First-principles data

[HSE] Zn6Cd4SeS3Te6 in Cm: calculated Eg = 0.99 eV
[GGA-PBEsol] SiSn in P-3m1, (10-10) surface, 14.7 Å film, hydrogen-capped: calculated Eg = 0.55 eV
[HSE12s] Zr8N2O(010) surface in C2/m, thickness t = 7.6 Å: calculated Eg = 0.00 eV
[HSE] In2AgAu2(100) surface in Pmmn, thickness t = 9.2 Å: calculated Eg = 0.00 eV
[HSE] Ti5Ru6Al in Immm, (001) surface, 19.3 Å film: calculated Eg = 0.00 eV
[HSE] SnCdK2S4(001) surface in I-42m, thickness t = 16.8 Å: calculated Eg = 1.06 eV; vs lab value: bulk SnCdK2S4 (monoclinic): band gap 2.2 eV
[HSE] In3AgAu6(100) surface in P21/m, thickness t = 8.2 Å: calculated Eg = 0.00 eV
[HSE] SnFe5 in C2/m: calculated Eg = 0.00 eV
[HSE] K3Sb2(110) surface in C2/c, thickness t = 12.9 Å: calculated Eg = 0.00 eV
[HISS+SOC] Au4Si, (110)-oriented slab, thickness ≈ 8 Å: calculated Eg = 0.00 eV
[GGA-PBEsol] NiCoSi2(001) surface in P21, thickness t = 13.3 Å: calculated Eg = 0.00 eV
[rSCAN] Ti3NbCo8Al4 in Pm-3m: calculated Eg = 0.00 eV
[r²SCAN] Pt5Ge2(001) surface in C2/c, thickness t = 11.1 Å: calculated Eg = 0.00 eV
[GGA-PBEsol] PdRuGeSi(010) surface in Pmn21, thickness t = 11.3 Å: calculated Eg = 0.00 eV
[r2SCAN50] SnGeS2Se2 in P222: calculated Eg = 4.86 eV
[HSE] AgAsS in Pnma: calculated Eg = 0.60 eV
[HSE] IrRh3Cu3 in P63/m, (0001) surface, 6.5 Å film: calculated Eg = 0.00 eV
[DFT-LDA] NiPt4Fe4(110) surface in I4/mmm, thickness t = 11.4 Å: calculated Eg = 0.00 eV
[r²SCAN] corundum-type Ga2O3: calculated Eg = 3.46 eV; vs lab value: band gap 5.1 eV (α, corundum)
[HSE] GaCoRuV in F-43m: calculated Eg = 0.00 eV
[mBEEF] Ir3Ru(110) surface in P4/mmm, thickness t = 5.7 Å: calculated Eg = 0.00 eV
[rMS-RPBEl] Al3CoLa3Si2, (10-10)-oriented slab, thickness ≈ 12 Å, indices referred to the ordered cell: calculated Eg = 0.00 eV
[HSE12s] Pt3Co2(110) surface in I4/mmm, thickness t = 7.6 Å: calculated Eg = 0.00 eV
[vdW-DF3-opt2] CuPtSb in Cmce, (001) surface, 12.9 Å film: calculated Eg = 0.00 eV